Simulation summary

Compound, Space group, Case, experiment, Theory, Remark, Result
Sr4ZrTi3O12, Im-3m, -, -, PBE, doubtful, hole mass (harmonic mean over directions) 1.256 m_e
ScMo₂Ga₄, I4/mmm, "(101) surface, 12.3 Å thick layer", -, PBEsol, -, surface energy 1.58 J/m2
rutile MnF₂, P4₂/mnm, "neutral Mn vacancy, 24-atom host supercell", "undoped MnF2 (rutile, P42/mnm): band gap 9.0 eV", PBE0, doubtful, computed widest gap near the Fermi level 1.375 eV
Ag5InSn2, Pmm2, "Ga substituting for Sn (site 2 of 2), 12.5% Ga", -, PBE, -, lattice constant a 4.850 Å; lattice constant b 6.412 Å; lattice constant c 5.265 Å; mean distance from the doped site to its 12 nearest neighbours 2.982 Å; change in volume per atom -0.954 %